Compound & Space group & Case & Method & Remark & Specific surface energy [J m-2] & experiment \\
\hline
zinc-blende AlP & F-43m & (110) surface, 9.6 Å film & TPSS & doubtful: it includes the strain energy of another functional's geometry & 0.9 & - \\
(010)-oriented monoclinic CaC$_{2}$-II surface & - & 6.1 Å thick layer & PBE & doubtful: it includes the strain energy of another functional's geometry & 0.9 & - \\
(11$\bar{2}$0)-oriented WTaN$_{2}$ surface & P$\bar{6}$m2 & 8.7 Å thick layer & rev-vdW-DF2 & doubtful: it includes the strain energy of another functional's geometry & 2.5 & - \\
(110)-oriented alpha-WB surface & - & 6.7 Å thick layer & r2SCAN & doubtful: it includes the strain energy of another functional's geometry & 2.5 & - \\
RuCoSi2Sb2 & R3m & (11-20) surface, 8.3 Å film & SevenNet-l3i5 (machine-learned potential) & - & 0.9 & - \\
(101)-oriented CuO surface & P4$_{2}$/mmc & 7.7 Å thick layer & PBEsol & doubtful: it includes the strain energy of another functional's geometry & 0.8 & - \\
CoS2 & Pa-3 & (001) surface, 8.1 Å film & PET-OMat-S (machine-learned potential) & - & 0.3 & - \\
(101)-oriented Zn$_{2}$GeS$_{4}$ surface & I$\bar{4}$2m & 9.3 Å thick layer & LDA & - & 0.5 & - \\
(100)-oriented FeB-type TiSi surface & Pnma & 12.9 Å thick layer & PET-OMat-S (machine-learned potential) & - & 2.3 & - \\
(010)-oriented Zn$_{3}$MgS$_{3}$Se surface & Cm & 5.8 Å thick layer & PBEsol & - & 0.5 & - \\
(100)-oriented CrB-type SrSi surface & - & 7.2 Å thick layer & PET-OMat-S (machine-learned potential) & - & 0.8 & - \\
ScAlGaN3 & C2/c & (010) surface, 9.3 Å film & r2SCAN & doubtful: it includes the strain energy of another functional's geometry & 2.0 & - \\
(10$\bar{1}$0)-oriented 2H-ZnSe surface & - & 6.9 Å thick layer & PBEsol & - & 0.4 & ZnSe (F-43m): surface energy 0.6 J/m² ((110) face, fracture energy, fracture experiments) \\
(010)-oriented Ga$_{3}$AlN$_{4}$ surface & Cm & 7.9 Å thick layer & PET-OMat-S (machine-learned potential) & - & 1.8 & - \\
(100)-oriented IrAgCo surface & Imm2 & 4.0 Å thick layer & PET-OMat-S (machine-learned potential) & - & 1.9 & - \\
(110)-oriented Ag surface & Fm$\bar{3}$m & 5.7 Å thick layer & rev-vdW-DF2 & doubtful: it includes the strain energy of another functional's geometry & 1.2 & Ag (Fm-3m): mean surface energy 1.12 J/m² (polycrystal) \\